Calculated properties

2H-SnS2 (P-3m1, No. 164), isolated sheet, 4 layers; PBE+D3(BJ); ionization potential: 6.63 eV; vs experiment: SnS2 (P-3m1): ionisation energy = 6.44 eV (single crystal, 300 K, slight surface contamination, possible band bending, XPS)
BiSbTe3 (R3m, No. 160), isolated sheet, 1 layer; r2SCAN+D4 (remark: doubtful); conduction band minimum below the vacuum level: 4.19 eV
Nb3V (100) surface (Pmma, No. 51), 8.0 Å film; r2SCAN (remark: doubtful: it includes the strain energy of another functional's geometry); surface energy: 2.39 J/m^2
CsHF2 (I4/mcm, No. 140); PBE (remark: doubtful: it includes the strain energy of another functional's geometry); formation energy: -2.24 eV per atom; vs experiment: formation enthalpy = -903.9 kJ/mol (298.15 K)